Simulation summary

Crystal; Space group; Case; Theory; Remark; Result; experiment
Al2Sc2Y3N7; #160; -1.5% biaxial strain in the (0001) plane; DFT-PBE; -; "lattice constant a 3.202 Å; lattice constant c 55.52 Å; density 5.141 g/cm³; mean distance to the nearest neighbour 2.247 Å; shortest distance from Y to its first shell of neighbours 2.354 Å; longest distance from Y to its first shell of neighbours 2.363 Å"; -
Ni3Ru5; #25; -2.4% biaxial strain in the (001) plane; DFT-PBEsol; -; "density of states within about 0.2 eV of the Fermi level 1.155 states/eV per atom; energy relative to the unstrained cell 24.71 meV/atom; mean in-plane stress, positive in tension -13.67 GPa"; -
TiAlCaLaO6; #216; -; SevenNet-0 (machine-learned potential); -; volume 11.4 Å³ per atom; -
Ge6SSe3Te2; C2/m; -; DFT (r2SCAN); -; volume 23.4 Å³ per atom; -
ordered SnS0.5Se0.5; #123; +1.6% uniaxial strain along [100], other dimensions held; WC; -; "energy relative to the unstrained cell 2.001 meV/atom; uniaxial stress, positive in tension 1.491 GPa"; -
Al5Ta3; #47; +2.4% biaxial strain in the (010) plane, other dimensions held; BLYP; -; density of states within about 0.2 eV of the Fermi level 0.500 states/eV per atom; -
B3N2P; P63/mmc; -; DFT (LDA); doubtful: the gap is so narrow that the bands may be crossed or inverted; calculated band gap 0.14 eV; -
Sn2InLiO6; #146; -; SevenNet-0 (machine-learned potential); -; "shear modulus (Hill average) 51.22 GPa; Young's modulus (Hill average) 133.4 GPa; elastic constant C11 214.4 GPa; elastic constant C12 97.36 GPa; elastic constant C13 66.14 GPa; elastic constant C33 150.8 GPa"; -
Bi2SnTe4; #119; -; DFT (r2SCAN); doubtful: it includes the strain energy of another functional's geometry; formation energy -0.16 eV per atom; Bi2SnTe4 (R-3m): formation enthalpy -170.5 kJ/mol (298 K, EMF)
CaBi2SnO6; R-3; -; SevenNet-l3i5 (machine-learned potential); -; lowest optical phonon at the zone centre (negative if imaginary) 93.66 cm⁻¹; -
ScGaO3; #148; +1.5% uniaxial strain along [11-20], other dimensions held; DFT-PBEsol; -; "energy relative to the unstrained cell 2.251 meV/atom; uniaxial stress, positive in tension 4.953 GPa"; -
TaBiBa2S6; #225; at 4 GPa; DFT-PBE; -; calculated band gap 1.03 eV; -
GaCu; #123; -; PBEsol+D3(BJ); -; density of states within about 0.2 eV of the Fermi level 0.316 states/eV per atom; -
ordered W0.25Mo0.75Te2; #44; +1.5% uniaxial strain along [001], other dimensions held; DFT (LDA); -; hole mass (harmonic mean over directions) 1.294 m_e; -
elpasolite BiNaCs2F6; -; on the lattice of Cs2NaYF6; DFT-PBE; -; lowest optical phonon at the zone centre (negative if imaginary) 47.47 cm⁻¹; -
LaNdO3; P3m1; -1.6% biaxial strain in the (0001) plane; DFT (LDA); -; "lattice constant a 3.744 Å; lattice constant c 6.042 Å; density 7.497 g/cm³; mean distance to the nearest neighbour 2.332 Å; shortest distance from O to its first shell of neighbours 2.238 Å; longest distance from O to its first shell of neighbours 3.086 Å"; -